First-principles data

| Formula | Space group | System | Method | Remark | Result |
|---|---|---|---|---|---|
| SrRuIrGa2 | #119 | neutral antisite Ru on the Ir sublattice, periodic cell with 25 atoms | r²SCAN | - | mean outward shift of the defect site's first shell of neighbours -0.001 Å; largest shift of a host atom 0.034 Å |
| WPd12Sn3 | #123 | - | AM05 | - | density of states within about 0.4 eV of the Fermi level 0.522 states/eV per atom |
| Ag3PTe4 | Pmn21 | (100) surface, 13.0 Å film | r²SCAN | - | ionization energy 4.64 eV |
| MoVSe3Te | #156 | substitutional Fe impurity at the vanadium site, sublattice concentration 1/4 | r²SCAN+rVV10 | doubtful: the run may have ended in a false, metastable or unconverged electronic or spin state | spin polarisation near the Fermi level -0.33 %; net spin moment of the cell 2.947 μB; largest spin moment on one atom 1.548 μB |
| Rh2Pd | #164 | - | GGA-PBEsol | - | density of states within about 0.4 eV of the Fermi level 1.555 states/eV per atom |
| Ba5Ca | #38 | neutral antisite Ba on the Ca sublattice, 36-atom supercell, Ca-rich conditions | r²SCAN | - | formation energy -0.07 eV |
| ScAgTe2 | #160 | - | r²SCAN | - | lattice constant a 4.260 Å; lattice constant c 22.35 Å |
| HfRhSi | - | (100) film, about 13 Å thick | HISS | - | work function 2.86 eV |
| NbCo2Ni | R-3m | (0001) surface, 18.5 Å film | vdW-DF2 | - | work function 5.17 eV |
| TiMo3 | #71 | - | DFT-LDA | - | calculated band gap 0.00 eV |
| YScTe | P4/nmm | (100) surface, 10.5 Å film | r²SCAN | - | density of states within about 0.2 eV of the Fermi level 0.823 states/eV per atom |
| Y5Au2Sb | #140 | neutral interstitial Y, periodic cell with 32 atoms | SCAN+rVV10 | - | density of states within about 0.4 eV of the Fermi level 0.739 states/eV per atom |
| ordered In0.25Ga0.5Al0.25As | #38 | substitutional Ge impurity at the In site, sublattice concentration 1/8 | GGA-PBEsol | - | calculated widest gap near the Fermi level 0.263 eV; calculated gap between filled and empty levels 0.000 eV |
| Ba2PtPd (010) surface | #11 | 4.6 Å thick layer | DFT-LDA | doubtful: it includes the strain energy of another functional's geometry | surface energy 0.60 J/m2 |
| Cs4RuO4 (001) surface | #87 | 5.9 Å thick layer | r²SCAN+D3(BJ)-ATM | not the ground state | ionization energy 1.99 eV |
| NaRuF6 | R-3 | Fe substituting for Ru, 1 in 4 | DD-r²SCANH | - | calculated gap between filled and empty levels 5.827 eV; net spin moment of the cell 12 μB; largest spin moment on one atom 3.336 μB |